Computed values

PrPt intermetallic (Pnma); BLYP; cell length a 7.633 angstrom; lattice constant b 4.693 angstrom; c 5.895 angstrom